We ran rev-vdW-DF2 on TaHfSeTeS₂ (space group Pm) (remark: doubtful: it includes the strain energy of another functional's geometry) and found that its energy of mixing from HfTaSeTe3 and HfTaSeS3 in the Pm structure is 13.73 meV/atom.
We ran SevenNet-l3i5 (machine-learned potential) on Ta₂Hf₂Se₂Te₅S (space group Cm) (remark: doubtful: it includes the strain energy of another functional's geometry) and found that its energy of mixing from HfTaSeTe3 and HfTaSeS3 in the Pm structure is 10.08 meV/atom.